Calculated properties

Formula  Space group  Method  Net magnetic moment [μB per atom]
Ga$_{2}$S$_{3}$  #4  r2SCAN+rVV10  0.00